First-principles data

In3GaAs3Sb in Pmm2, Si at the As position (next to 2 Ga and 2 In), 1-in-12 replacement | PET-OMAD-S (machine-learned potential) | energy of substitution: 1.06 eV
Ir2ZnGa in Fm-3m, In substituting for Ga, 1 in 8 | r²SCAN+rVV10 | energy of substitution: 1.05 eV
V2IrCoGe2 in Pm, Pd at the Ir position (site 3 of 4), 1-in-8 replacement | LDA (remark: doubtful: it includes the strain energy of another functional's geometry) | energy of substitution: 0.65 eV
SrCuBi in P63/mmc, Cd at the Cu position, 1-in-8 replacement | vdW-DF2 | energy of substitution: 0.52 eV
Sr2AuBiO6 in C2/m, Lu substituting for Sr, 1 in 10 | r²SCAN | energy of substitution: -1.11 eV
Rb2MnBr4 in I4/mmm, Ba at the Rb position, 1-in-8 replacement | PET-OMat-S (machine-learned potential) | energy of substitution: -0.71 eV
MgCd2Zn3S6 in P3m1, Cl at the S position (site 3 of 6), 1-in-24 replacement | r²SCAN+D4 (remark: doubtful: it includes the strain energy of another functional's geometry) | energy of substitution: 1.10 eV
K6InTe4Cl in P63mc, Sb substituting for Te (4-fold site), 1 in 8 | PET-OMat-S+D3(BJ) (machine-learned potential) | energy of substitution: 2.10 eV
CsInBr3 in R-3, Cd substituting for In (site 1 of 2), 1 in 6 | MACE-MPA-0 (machine-learned potential) | energy of substitution: 0.26 eV
Hf6PdCu in C2/m, Ag at the Cu position, 1-in-4 replacement | HSE | energy of substitution: 0.23 eV
monoclinic Ga2S3, Rh at the Ga position (site 2 of 2), 1-in-12 replacement | GGA-PBEsol | energy of substitution: 2.80 eV
Cu2HgSiSeTe3 in Cm, In substituting for Hg, 1 in 4 | optPBE-vdW (remark: doubtful: it includes the strain energy of another functional's geometry) | energy of substitution: -0.16 eV